Computed values

HISS gives the neutral point defect V<sub>Mn</sub> in double perovskite CrMn<sub>2</sub>SbO<sub>6</sub> (40 atoms/cell) (remark: not the ground state) a theoretical gap between filled and empty levels of 2.265 eV, a net spin moment of the cell of 45 μB and a largest spin moment on one atom of 4.433 μB. r2SCAN-L predicts that the point defect Te<sub>Sn</sub> in O4 Sn1 Sr2 (space group P4<sub>2</sub>/ncm) (sublattice concentration 1/4) has a theoretical gap between filled and empty levels of 1.174 eV. vdW-DF3-opt1 gives the point defect Pd<sub>Ca</sub> (10-fold site) in Ca3 O1 Si1 (space group Imma) (sublattice concentration 1/18) a theoretical gap between filled and empty levels of 0.000 eV. r2SCAN+D3(BJ) predicts that Hg2ZnO3 (space group Cmc21) has a theoretical gap between filled and empty levels of 0.000 eV. r2SCAN gives the point defect Sn<sub>P</sub> (site 3 of 4) in In2 N1 P1 (space group P3m1) (8.33% Sn substitution) a theoretical gap between filled and empty levels of 0.000 eV. HSE06 predicts that the point defect Ge<sub>Al</sub> in Al1 Cu1 S4 Zn2 (space group I-42m) (sublattice concentration 1/5) has a theoretical gap between filled and empty levels of 0.641 eV, a net spin moment of the cell of 1 μB and a largest spin moment on one atom of 0.176 μB. PBEsol predicts that a neutral O interstitial in MgNiF5 (space group C2/c) (28-atom cell) (remark: not the ground state) has a theoretical gap between filled and empty levels of 0.000 eV. AM05 predicts that Ag substituting for Mn in Mn3Al9Si (space group P63/mmc) (1 in 6) has a theoretical gap between filled and empty levels of 0.000 eV. PBE0 predicts that the point defect Nb<sub>In</sub> in chalcopyrite AgInSe<sub>2</sub> (sublattice concentration 1/8) has a theoretical gap between filled and empty levels of 1.067 eV, a net spin moment of the cell of 2 μB and a largest spin moment on one atom of 1.395 μB. HISS gives Ga2BiSbO8 (space group Cmmm) a theoretical gap between filled and empty levels of 2.632 eV. HSE06 gives the point defect F<sub>Cl</sub> in Cl6 K2 Mn1 (space group Fm-3m) (sublattice concentration 1/24) a theoretical gap between filled and empty levels of 1.837 eV, a net spin moment of the cell of 12 μB and a largest spin moment on one atom of 3.278 μB. PBEsol gives a neutral Sn-on-Si antisite (site 5 of 5) in Si5GeSn4 (space group Imm2) (30-atom cell) a theoretical gap between filled and empty levels of 0.049 eV. M06-2X predicts that the point defect Cu<sub>V</sub> in scheelite-type YVO<sub>4</sub> (sublattice concentration 1/4) has a theoretical gap between filled and empty levels of 2.763 eV, a net spin moment of the cell of 4 μB and a largest spin moment on one atom of 0.900 μB. r2SCANh gives the point defect Gd<sub>W</sub> in Ba3 O9 W2 (space group R-3c) (sublattice concentration 1/4) a theoretical gap between filled and empty levels of 2.147 eV, a net spin moment of the cell of 4 μB and a largest spin moment on one atom of 6.862 μB. HSE06 gives Se substituting for P (next to 3 Ga and 1 In) in In4Ga4P3As5 (space group P3m1) (1 in 9) a theoretical gap between filled and empty levels of 0.000 eV. HISS gives As substituting for Sb (site 4 of 4) in Sb4Te3 (space group C2/m) (1 in 24) a theoretical gap between filled and empty levels of 0.083 eV. HSE06+D3(BJ) predicts that a neutral Mo vacancy (site 4 of 4) in Mo4S7Te (space group P3m1) (36-atom cell) (remark: doubtful: the moment doesn't fit the electron count, so bands are partly filled on this k-mesh) has a theoretical gap between filled and empty levels of 0.000 eV, a net spin moment of the cell of 1 μB and a largest spin moment on one atom of 0.219 μB. r2SCAN+D3(BJ) predicts that B24AuSi7 (space group P1) (middle pair) (remark: doubtful: the cell isn't fully relaxed) has a theoretical gap between filled and empty levels of 0.084 eV. HISS predicts that Fe substituting for Ge in Cu2ZnGeTe4 (space group I-4) (1 in 4) (remark: doubtful: the run may have ended in a false, metastable or unconverged electronic or spin state) has a theoretical gap between filled and empty levels of 0.000 eV. GAM gives Re substituting for Mo (site 3 of 4) in WMo4S8Se2 (space group Cm) (1 in 12) a theoretical gap between filled and empty levels of 0.000 eV. HSE06 gives N substituting for O (site 7 of 7) in CaMnP2O7 (space group P-1) (1 in 28) a theoretical gap between filled and empty levels of 2.462 eV, a net spin moment of the cell of 19 μB and a largest spin moment on one atom of 4.481 μB. DSH gives Ge substituting for Mo in α-MoO3 (space group Pnma) (25% Ge) a theoretical gap between filled and empty levels of 2.929 eV, a net spin moment of the cell of 2 μB and a largest spin moment on one atom of 0.889 μB. AM05 gives a neutral O vacancy (site 1 of 2) in Ca3RuO6 (space group R-3) (40-atom cell) a theoretical gap between filled and empty levels of 0.000 eV. HSE06 predicts that Pb substituting for Sn (site 1 of 5) in Sn5Ge5Si6 (space group P1) (1 in 10) has a theoretical gap between filled and empty levels of 0.150 eV.